Computed values

Ca₂LaS₄Sr (No. 10) / r²SCAN / abs(CQ) for La: 8.79 MHz / La NQR frequency ν_NQR (highest line): 1.87 MHz
HfIrIn (P-62m) / r²SCAN / abs(CQ) for In: 207 MHz / In NQR frequency ν_NQR (highest line): 34.2 MHz
CrCuO₈W₂ (No. 15) / r2SCAN+U / abs(CQ) for Cr: 2.98 MHz / Cr NQR frequency ν_NQR (highest line): 1.52 MHz / EFG Vzz (W): 19.8 ×10²¹ V/m² / asymmetry parameter η of the W EFG tensor: 0.26
titanium(IV) sulfide (No. 166) / r2SCAN+rVV10 / abs(CQ) for S: 2.23 MHz / S NQR frequency ν_NQR (highest line): 1.11 MHz
UBiSb (P4/nmm) / r2SCAN+rVV10 / abs(CQ) for Sb: 153 MHz / Sb NQR frequency ν_NQR (highest line): 42.7 MHz
(NH₄)₂Ni(H₂P₂O₇)₂·2H₂O (No. 2) / r2SCAN+U+rVV10 / abs(CQ) for Ni: 11.2 MHz / Ni NQR frequency ν_NQR (highest line): 6.28 MHz
BiInNb₂Rh₂ (No. 122) / r²SCAN / abs(CQ) for Bi: 45.1 MHz / Bi NQR frequency ν_NQR (highest line): 7.52 MHz
AlNiSc₂ (No. 25) / r²SCAN / abs(CQ) for Al: 4.12 MHz / Al NQR frequency ν_NQR (highest line): 1.22 MHz